{"formula": "solid Cr(C9H10S)(CO)3 (C9H10S has SMILES CC1SCc2ccccc21)", "case": "molecular crystal, space group P21, 2 formula units per primitive cell", "xc": "rev-vdW-DF2", "mean Cr-C bond length [Å]": 2.089, "closest intermolecular O···H contact [Å]": 2.31, "closest intermolecular C···H contact [Å]": 2.74, "closest intermolecular O···C contact [Å]": 3.04, "closest intermolecular Cr···C contact [Å]": 4.14}